With PET-OMat-S (machine-learned potential), we obtain for ordered In0.6Al0.4Sb in R3m an E_f of -0.11 eV per atom.
Calculations on Cu2HgIn2Se5 in Cm with PBEsol yield an E_f of -0.36 eV per atom.
With WC, we obtain for Ti6ZnSi in P-6m2 (remark: doubtful: it includes the strain energy of another functional's geometry) an E_f of -0.33 eV per atom.
Calculations on Zr4C2SbTe in P-6m2 with rVV10 yield an E_f of -0.82 eV per atom.
With HSE06, we obtain for ZrIrP in P-62m an E_f of -1.29 eV per atom.
Calculations on Tl4CuAg3S4 in I-42m with r2SCAN+rVV10 yield an E_f of -0.31 eV per atom.
With r2SCAN, we obtain for TiAgB in Cmcm an E_f of -0.52 eV per atom.
Calculations on InGa3N3As in P3m1 with optB88-vdW yield an E_f of -0.29 eV per atom.